Simulation summary

According to DD-PBE0 on HSE06 geometries, an indium interstitial in cubic InP in F-43m (charge +2, spin 1/2, about Td symmetry, nucleus: P with 4 In at 2.52 to 2.57 Å, 4.96 Å from the atom with the most spin, mean of 12 alike) (remark: the isotropic part lacks core polarization) has a ³¹P Fermi contact hyperfine constant of 8.36 MHz and a b(³¹P) (A∥ = a + 2b) of 1.00 MHz.

At the r2SCAN on HSE06 geometries level, a vacancy of Ga next to a vacancy of P in zinc-blende GaP in F-43m (charge -3, spin 1/2, about Cs symmetry, nucleus: P with 4 Ga at 2.36 to 2.37 Å, 6.03 Å from the atom with the most spin, mean of 2 alike) (remark: the isotropic part lacks core polarization) shows a ³¹P Fermi contact hyperfine constant of 66.9 MHz and a b(³¹P) (A∥ = a + 2b) of 4.66 MHz.

According to r2SCAN on HSE06 geometries, phosphorus on the silicon site neighboring carbon on the oxygen site in alpha-quartz SiO<sub>2</sub> in P3<sub>2</sub>21 (charge +1, spin 1, about C1 symmetry, nucleus: P with 3 O at 1.53 Å and 1 C at 1.71 Å, part of the defect, 1.71 Å from the atom with the most spin) (remark: the isotropic part lacks core polarization) has a ³¹P Fermi contact hyperfine constant of -74.0 MHz and a b(³¹P) (A∥ = a + 2b) of -5.53 MHz.